Calculated properties

rev-vdW-DF2 gives the elementary step cyclo[CH(O)CHCHCHCHCH]* → cyclo[CCHCH(O)CHCHCH]* + H* on the Ru(0001) surface (remark: not checked against measurements) a reaction energy (each species adsorbed separately) of 0.31 eV.
rev-vdW-DF2 gives the reaction CH3O* → CH3* + O* on Mo(321) (remark: not checked against measurements) a reaction energy (each species adsorbed separately) of -1.35 eV.
r2SCAN+rVV10 gives the reaction O-H* + O-Zr(NEtMe)3* → (O)2Zr(NEtMe)2* + HNEtMe (later ligand exchange; following O-H* + Zr(NEtMe)4 → O-Zr(NEtMe)3* + HNEtMe; the grafted Zr is bonded to one O of the surface) on amorphous SiO2 with 4.1 OH per nm² (1.45 nm² cell) (remark: not checked against measurements; may be largely strain; one patch of a glass that a learned potential made) a reaction energy (to the separated products) of -0.03 eV, a reaction energy (to the adsorbed products, before desorption) of -0.75 eV and a desorption energy of the gaseous product of 0.72 eV.
r2SCAN+rVV10 predicts that the reaction H* + H* → H2(g) (recombinative desorption) at the two atoms of one dimer (Ge-H and Ge-H) on otherwise clean Si(001)-2×1, with its top three layers of Ge (2.36 nm² cell) (remark: not checked against measurements; other bonds change too; the surface rearranged as it relaxed) has a reaction energy (to the separated products) of 1.20 eV, a reaction energy (to the adsorbed products, before desorption) of 1.13 eV and a desorption energy of the gaseous product of 0.07 eV.
ωB97M-V//r2SCAN+rVV10 predicts that the reaction O-H* + O-Hf(C5H5)(NMe2)2* → (O)2Hf(C5H5)(NMe2)* + HNMe2 (later ligand exchange; following O-H* + HfCp(NMe2)3 → O-Hf(C5H5)(NMe2)2* + HNMe2; the grafted Hf is bonded to two O of the surface) on hydroxylated monoclinic ZrO2(-111), with 4.5 bridging OH per nm² (1.33 nm² cell) (remark: not checked against measurements) has a reaction energy (to the separated products) of 0.54 eV, a reaction energy (to the separated products, at the best site found) of 0.25 eV, a reaction energy (to the adsorbed products, before desorption) of -0.03 eV and a desorption energy of the gaseous product of 0.58 eV.
optB88-vdW//rev-vdW-DF2 gives the reaction Si2H6* + Cl* → SiH3SiH2* + HCl* on W(110) (remark: not checked against measurements; an adsorbate has partly split) a reaction energy (each species adsorbed separately) of 2.04 eV.